Simulation summary

Si2H6 adsorbed on Mo(110) precovered with 6.2 I per nm², 1.12 nm² cell by rev-vdW-DF2 (remark: this method missed its lab check on clean surfaces; it may split as it lands) -> adsorption energy (negative if bound) -0.32 eV